DFT results

ScInN2 [P3m1] by MACE-MPA-0 (machine-learned potential) → lowest optical phonon at the zone centre (negative if imaginary) 79.18 cm⁻¹
intermetallic Ag2Cu2Al3 [R3m] by r2SCAN meta-GGA → density of states within about 0.4 eV of the Fermi level 0.259 states/eV per atom
lanthanum rhodium arsenide (La2RhAs2) [P63/mmc] by r2SCAN+rVV10 → density of states within about 0.2 eV of the Fermi level 0.648 states/eV per atom
delta-Al3Pd2, Cu-for-Al substitution (CuAl) (11-fold site), 5.56% Cu by r2SCAN meta-GGA → density of states within about 0.4 eV of the Fermi level 0.259 states/eV per atom
intermetallic Ru2CoAl3(101) [P4/mmm], 5.6 Å film by PBEsol+DMFT → largest lasting moment of a d shell in the paramagnet 0.351 μB, largest instantaneous moment of a d shell 1.524 μB, mass enhancement of the quasiparticles 1.411
rhombohedral BiBa2SbO6 by rMS-RPBEl → formation energy -1.90 eV per atom
intermetallic Au6AgIn3(010) [P21/m], 4.6 Å film by HSE06 hybrid DFT (remark: doubtful: it includes the strain energy of another functional's geometry) → surface energy 0.66 J/m²
intermetallic AuInSn [C2/m] by HSE06 hybrid DFT → theoretical band gap 0.00 eV
calcium scandium selenide (CaScSe2) [P4/nmm] by r2SCAN+SOC → density of states within about 0.4 eV of the Fermi level 0.393 states/eV per atom
intermetallic NbMo3 [R-3m] by PET-MAD-S 1.6 (machine-learned potential) → elastic constant C44 91.48 GPa, Poisson's ratio (Hill average) 0.289, longitudinal speed of sound in a polycrystal 5.369 km/s, transverse speed of sound in a polycrystal 2.925 km/s, elastic Debye temperature 383.7 K
lutetium aluminum niobium oxide (LuAlNb2O8) [P1], Ta-for-Nb substitution (TaNb) (6-fold site), 1 in 6 by N12 (remark: doubtful: it includes the strain energy of another functional's geometry) → substitution energy -0.50 eV
intermetallic Sc2NiGa [P4/mmm] by DFT (PBEsol) → density of states within about 0.4 eV of the Fermi level 0.644 states/eV per atom
hafnium titanium vanadium nitride (HfTi3VN5) [R3m], Fe-for-vanadium substitution (Fe_V), 1 in 4 by r2SCAN+rVV10 → spin polarisation near the Fermi level 8.59 %, largest spin moment on one atom 3.409 μB
Ru5Ni2 [R-3m], (11-20) surface, 4.0 Å film by DFT (PBEsol) → density of states within about 0.2 eV of the Fermi level 1.434 states/eV per atom
CdAs2 [I4122], Re substituting for Cd, 1 in 8 by optPBE-vdW (remark: doubtful: the moment doesn't fit the electron count, so bands are partly filled on this k-mesh) → theoretical gap between filled and empty levels 0.000 eV
B1 AlN, Cr-for-Al substitution (CrAl), 1 in 27 by DFT (PBEsol) → substitution energy 1.90 eV
intermetallic Ta2WMo8(001) [C2/m], 6.8 Å film by DFT (PBEsol) → density of states within about 0.2 eV of the Fermi level 1.081 states/eV per atom
Hf2TiS5Se [Cm], sheet, 1 layer by HSE06+D3 → theoretical band gap 1.32 eV
NbV3Te8 [R-3m], sheet, 1 layer by HSE06+D3(BJ) → theoretical band gap 0.00 eV
rubidium copper chloride (RbCuCl3) [I4/mcm] by PET-OMat-S (machine-learned potential) → formation energy -1.29 eV per atom
AlLiP2S6 [C2/c], nanosheet, 1 layer by HSE06+D3 → cleavage energy 0.19 J/m²
intermetallic Ca2PtPd [Fm-3m] by HSEsol → theoretical band gap 0.00 eV
scandium manganese aluminum silicide (Sc3MnAl3Si2) [P31m], neutral Sc vacancy (VSc), 27-atom cell by HSE06 hybrid DFT (remark: not the ground state) → density of states within about 0.4 eV of the Fermi level 0.335 states/eV per atom, spin polarisation near the Fermi level -18.20 %, largest spin moment on one atom 3.683 μB
Ga6In2P7As [Cm], neutral Ga on the P site (GaP) (site 2 of 5), 32-atom cell by HSE06 hybrid DFT → theoretical widest gap near the Fermi level 0.666 eV, theoretical gap between filled and empty levels 0.000 eV
cesium platinum hydride (Cs2PtH4) [P42/mnm], (100) face, 6.1 Å film by vdW-DF3-opt1 → ionization energy 4.33 eV
Nb2O2F3(001) [C2/c], 8.1 Å film by DFT (PBEsol) → surface energy 1.02 J/m²
intermetallic Sc5Co(100) [C2/m], 20.3 Å film by r2SCAN meta-GGA → density of states within about 0.2 eV of the Fermi level 1.253 states/eV per atom
In3Ga2P4As [Cm], Pb substituting for Ga (site 2 of 2), 1 in 6 by r2SCAN+SOC → theoretical widest gap near the Fermi level 0.583 eV, theoretical gap between filled and empty levels 0.000 eV
Sc2SbSe [Pnma] by optB88-vdW (remark: doubtful: it includes the strain energy of another functional's geometry) → formation energy -1.39 eV per atom
FeLi6Cl8 Suzuki phase by TPSS → spin polarisation near the Fermi level -100 %, largest spin moment on one atom 3.529 μB
Mg5CuO6 [C2/m], Fe substituting for Cu, 1 in 4 by HISS → theoretical gap between filled and empty levels 1.395 eV, net spin moment of the cell 7 μB, largest spin moment on one atom 3.561 μB
SrZr2Pt2 [I4/mmm] by r2SCAN meta-GGA → density of states within about 0.4 eV of the Fermi level 0.536 states/eV per atom